Computed values

| Formula | Space group | Functional | Remark | ΔH_f [eV atom⁻¹] |
|---|---|---|---|---|
| wurtzite beryllium telluride | - | PBE+D3(BJ) | - | -0.29 |
| BiInN4Sc2 | P4/mmm | r2SCAN | doubtful: it includes the strain energy of another functional's geometry | -0.71 |